Calculated properties

Within DFT (LDA), ordered Sn$_{0.875}$Si$_{0.125}$ (P3m1) (biaxial ε$_∥$ = -1.5%, (0001) plane) is found to have a volume of 30.4 Å³/atom.
orthorhombic ZrTaGe2 (#71) was studied in DFT-PBE, where its formation energy equals -0.33 eV/atom.
Within CHGNet 0.3.0+D3(BJ) (machine-learned potential), tetragonal strontium zirconate (I4/mcm) (biaxial ε$_∥$ = -1.2%, (001) plane) is found to have an energy relative to the unstrained cell of 3.516 meV/atom and a mean in-plane stress, positive in tension of -3.371 GPa.
Within DFT-PBEsol, barium aluminum tantalate (P4/mmm) (biaxial ε$_∥$ = +2%, (100) plane) is found to have a lattice constant c of 8.157 Å, a density of 7.313 g/cm³, a mean distance to the nearest neighbour of 2.135 Å, a shortest distance from Ta to its first shell of neighbours of 1.975 Å, a longest distance from Ta to its first shell of neighbours of 2.039 Å and a strain normal to the (100) plane of -1.177 %.